Compound, Functional, Remark, Result
isolated Bi adatom at the A-type step (square microfacet) of Pt(111), transition-state theory on r2SCAN+rVV10 with PBEsol's prefactor, "this method missed its lab check on barriers; the slab's magnetism may be an artefact; the prefactor is assumed, and may be tenfold off", "interlayer mass-transport rate per path, exchange mechanism, downward, at 25 °C 80 s⁻¹; interlayer mass-transport rate per path, exchange mechanism, downward, at 100 °C 9400 s⁻¹; interlayer mass-transport rate per path, exchange mechanism, downward, at 250 °C 2.2e+06 s⁻¹; interlayer mass-transport rate per path, exchange mechanism, downward, at 400 °C 4.4e+07 s⁻¹"
isolated Mo adatom at the A-type step (square microfacet) of Pd(111), transition-state theory on RPBE with PBEsol's prefactor, "the same calculation in r2SCAN+rVV10 missed its lab check on barriers; the adatom is metastable, as it's lower once it enters or rearranges the surface; functionals disagree on its spin; the slab's magnetism may be an artefact; the prefactor is assumed, and may be tenfold off", "interlayer mass-transport rate per path, exchange mechanism, downward, at 25 °C 6e+07 s⁻¹; interlayer mass-transport rate per path, exchange mechanism, downward, at 100 °C 5.7e+08 s⁻¹; interlayer mass-transport rate per path, exchange mechanism, downward, at 250 °C 7.4e+09 s⁻¹; interlayer mass-transport rate per path, exchange mechanism, downward, at 400 °C 3.1e+10 s⁻¹"
single Mn adatom at a triangular-microfacet step edge (B step) on the (0001) face of Hf, transition-state theory on r2SCAN+rVV10 with PBEsol's prefactor, "this method missed its lab check on barriers; functionals disagree on its spin; the slab's magnetism may be an artefact; the prefactor is assumed, and may be tenfold off", "interlayer mass-transport rate per path, exchange mechanism, downward, at 25 °C 34 s⁻¹; interlayer mass-transport rate per path, exchange mechanism, downward, at 100 °C 4800 s⁻¹; interlayer mass-transport rate per path, exchange mechanism, downward, at 250 °C 1.4e+06 s⁻¹; interlayer mass-transport rate per path, exchange mechanism, downward, at 400 °C 3.1e+07 s⁻¹"
isolated Sb adatom at the A-type step (square microfacet) of Au(111), transition-state theory on PBEsol with r2SCAN+rVV10's prefactor, "the same calculation in r2SCAN+rVV10 missed its lab check on barriers; the prefactor is assumed, and may be tenfold off", "interlayer mass-transport rate per path, exchange mechanism, downward, at 25 °C 9.6e+10 s⁻¹"